First-principles data

We ran r2SCAN on RuCoPt2Si8 in P2/m (remark: doubtful: it includes the strain energy of another functional's geometry) and found that its E_form is -0.41 eV per atom. When In2PSb in R3m is calculated with r2SCAN, the E_form is -0.24 eV per atom. When HfTa3Si4 in Pmmn is calculated with PET-OMAD-S (machine-learned potential), the E_form is -0.36 eV per atom. We ran r2SCAN on In4NPAs2 in I-4 and found that its E_form is -0.25 eV per atom. We ran PET-OMat-S (machine-learned potential) on ordered Si0.6Ge0.4 in R-3m (remark: doubtful: it includes the strain energy of another functional's geometry) and found that its E_form is 0.53 eV per atom. When MnVP2O8 in P21/m is calculated with PBE+U, the E_form is -2.57 eV per atom. When ScBiAl2O6 in P-3m1 is calculated with PBE, the E_form is -2.55 eV per atom. When Al3BSb2As2 in Pmm2 is calculated with SevenNet-l3i5 (machine-learned potential), the E_form is -0.08 eV per atom. Experiment gives InP (F-43m) a formation enthalpy of -88.7 kJ/mol, or -0.46 eV/atom (298 K). We ran PBE on rock-salt InP in Fm-3m and found that its E_form is 0.01 eV per atom. We ran SevenNet-0 (machine-learned potential) on VFe2Be in Fm-3m and found that its E_form is -0.30 eV per atom. When VCo2NiSi2 in Pmc21 is calculated with LDA (remark: doubtful: it includes the strain energy of another functional's geometry), the E_form is -0.43 eV per atom. We ran PBE on VWO5 in Pmn21 and found that its E_form is -2.20 eV per atom. We ran LDA on GaIn2AsSb2 in P3m1 and found that its E_form is -0.13 eV per atom. We ran r2SCAN+D3(BJ) on TiPtSe2Te2 in Pm (remark: doubtful: it includes the strain energy of another functional's geometry) and found that its E_form is -0.67 eV per atom. When BaPbSO6 in F-43m is calculated with MACE-MPA-0 (machine-learned potential), the E_form is -1.25 eV per atom. We ran PBEsol on CuCdZnO3 in P3m1 and found that its E_form is -0.93 eV per atom. We ran SCAN on GaB7P8 in Pmm2 (remark: doubtful: it includes the strain energy of another functional's geometry) and found that its E_form is 0.06 eV per atom. When ordered Sn0.1Si0.4Ge0.5 in I-4m2 is calculated with TPSS (remark: doubtful: it includes the strain energy of another functional's geometry), the E_form is 0.07 eV per atom. When TiSn2PtSe8 in C2/m is calculated with rSCAN (remark: doubtful: it includes the strain energy of another functional's geometry), the E_form is -0.60 eV per atom. We ran vdW-DF2 on GaAl2As3 in P-3m1 and found that its E_form is -0.14 eV per atom. We ran optB86b-vdW on Ir2TlSi2 in P-3m1 (remark: doubtful: it includes the strain energy of another functional's geometry) and found that its E_form is 0.05 eV per atom. When TaPbS2 in P63/mmc is calculated with PBEsol, the E_form is -0.94 eV per atom. When NiSnC in F-43m is calculated with MACE-MPA-0 (machine-learned potential), the E_form is 1.16 eV per atom. We ran PBE+U on Cr3FeO6 in Cmc21 and found that its E_form is -2.00 eV per atom.